Calculated properties

PdSeO4 (#15)
functional: r²SCAN
remark: doubtful: it relaxed to a cell whose proportions differ from the given one's by over 8%
V/N: 15.4 A^3/atom